crystal; symmetry; case; functional; remark; result
α′-Ag3In; -; Ru_{Ag} defect, site fraction 1/24; r2SCAN+D3(BJ); doubtful; substitution energy 1.0 eV
LaAu2GaSn (100) surface; P4/nmm; 6.8-Å-thick slab; HISS+SOC; -; theoretical bandgap energy 0.0 eV
ZrMoSi4C6; Pmm2; neutral V_{Zr} defect, 48-site supercell; r2SCAN; -; density of electronic states g(E) within roughly 0.4 eV on either side of the Fermi level 0.183 states/eV per atom
YHfN2; R-3m; -; r2SCAN; -; "lattice parameter along the a axis 3.296 angstrom; c-axis lattice parameter 16.42 angstrom; density 9.525 g/cm³; mean nearest-neighbour distance 2.307 angstrom; smallest interatomic separation 2.268 angstrom"
Pt5Pd4 (010) surface; Immm; 16.5-Å-thick slab; vdW-DF-cx; -; density of electronic states g(E) within roughly 0.2 eV on either side of the Fermi level 2.065 states/eV per atom
Ti2V2SiC2; C2/m; -; MACE-MPA-0 (machine-learned potential); doubtful: it relaxed to a cell whose proportions differ from the given one's by over 8%; volume 13 Å³/atom
Co2AlSi2; P-3m1; Cu_{Co} defect, site fraction 1/12; HSEsol; -; density of electronic states g(E) within roughly 0.4 eV on either side of the Fermi level 0.185 states/eV per atom
thortveitite (Sc2Si2O7); C2/m; Pd substituting for Sc, 16.7% Pd; DSH; doubtful; theoretical width of the largest electronic gap close to EF 4.541 eV
NbVB; I4/mmm; -; r2SCAN; -; volume 12 Å³/atom
Pb6Sn2S7Se; Pmmm; Cu_{Sn} defect, site fraction 1/4; N12; doubtful; "net spin magnetic moment per cell 0.332 Bohr magnetons; highest spin moment of any atom 0.081 Bohr magnetons"
Sr3CaAl8; R3m; Ba_{Sr} defect (next to 12 Al, 3 Ca and 1 Sr), site fraction 1/12; r2SCAN; -; density of electronic states g(E) within roughly 0.4 eV on either side of the Fermi level 0.503 states/eV per atom
LuNi; Pnma; -; r2SCAN; -; volume 18 Å³/atom